LAK on r²SCAN geometries gives a Ga atom (bonded to 4 O; 3.85 Å from the defect) at an O vacancy with one H 2.3 Å away (charge +1; as H on metal; the missing O was bonded to 1 In, 1 Ga and 1 Zn; the metals nearest to the vacant site are In at 2.1 Å, Zn at 2.4 Å, Ga at 3.3 Å, In at 3.5 Å and Zn at 3.7 Å) in amorphous InGaZnO4 of low density (5.24 g/cm³) (remark: such values missed their lab check; a learned potential made the glass; includes a lasting rearrangement of the glass) a ⁷¹Ga NMR quadrupolar coupling parameter C_Q of -17.3 MHz. r²SCAN on HSE06 geometries predicts that the Sc–H complex (Sc_Hf–H_i) in ordered Hf0.5Zr0.5O2 (Pc, #7) (polar orthorhombic phase, Hf and Zr in alternate (001) planes, charge -1, spin 1/2, about C1 symmetry, nucleus: O with 2 Hf at 2.11 to 2.27 Å and 2 Zr at 2.14 to 2.23 Å, 2.23 Å from the atom with the most spin) (remark: this charge is never the stable one; in a test radical the isotropic part was over 25% off the all-electron value) has an a_iso(¹⁷O) of -15.5 MHz and an A_dip(¹⁷O) (A∥ = A_iso + 2A_dip) of -5.80 MHz. HSE06 hybrid DFT gives an N vacancy near the interface of SiO2 on the polar faces of Al0.25Ga0.75N (5.9 Å into the Al0.25Ga0.75N from interface 2, the N face, (000-1), of Al0.25Ga0.75N against SiO2, at a site bonded to 2 Al + 2 Ga) (remark: one site in one model; this method missed its lab check; includes rebonding) an E_T,vert(0→-1) − E_V(Al0.25Ga0.75N) of 4.22 eV, a structural relaxation energy after vertical charging, q = 0 to q = -1 of 0.79 eV, an E_T,vert(-1→0) − E_V(Al0.25Ga0.75N) of 2.61 eV, a structural relaxation energy after vertical charging, q = -1 to q = 0 of 0.83 eV and a ΔQ (0/-1) of 7.1 amu^½ Å. HSE06 hybrid DFT gives the Ti–C complex (Ti_Si–C_i) in 4H-SiC (P63mc, #186) (4H polytype, charge -1, spin 1/2, on the quasi-cubic site of Si, about Cs symmetry, nucleus: Si with 4 C at 1.84 to 1.91 Å, 4.39 Å from the atom with the most spin, mean of 2 alike) (remark: the isotropic part lacks core polarization) a weakest principal silicon-29 hyperfine coupling of -13.8 MHz, a median-magnitude eigenvalue of A(²⁹Si) of -14.0 MHz and a ²⁹Si HF tensor principal value A_ii (largest in magnitude) of -17.2 MHz. r²SCAN+rVV10//rev-vdW-DF2 gives CCHCHCHCCHCHC* → CHCHCCHCHC* + CHC* on Pt(111) (remark: not checked against measurements) a Δ_rE for separately adsorbed species of 0.62 eV. r²SCAN on r²SCAN+rVV10 geometries gives a surface Si atom (bonded to 3 N and H; 0.4 Å below the adsorbate-free surface's top heavy atom; one of 2 alike) beside reacted B2H6 (split into B2H5 (on N and Si) and H (on Si)) on clean β-Si3N4(0001) surface (adsorbed at a surface density of 0.67 × 10¹⁴ per cm²) (remark: the surface is metastable, as it has a lower form; other products may be lower) a Bader atomic charge q(Si) in the electronic ground state of 2.97 e, a Bader atomic charge q(Si) in the core-hole final state, hole charge counted of 2.75 e and a range of initial-state Si 2p3/2 core-level shifts among like atoms (max − min) of 0.14 eV. rev-vdW-DF2 predicts that SiHI2 adsorbed on the silicon-terminated (112) face of tetragonal WSi2 already covered with 14.5 fluorine atoms per square nanometer (surface cell area 1.24 nm²) (remark: this method missed its lab check on clean surfaces; the surface itself rearranges; the layer rearranges into a higher form than its reference, and a lower one may exist; an adsorbed state may be short-lived; the layer has a lower arrangement that the search missed; may include a further rebuilding of the surface) has a coverage-induced change in adsorption energy from the clean surface (positive if weaker) of 0.72 eV. r²SCAN-D4//ωB97X-D3(BJ) predicts that the gas-phase dissociation MnCp(CO)(OH2) → MnCp(OH2) + CO (remark: not checked against measurements; a ground state's spin is unsure) has a dissociation energy at 0 K of 1.49 eV.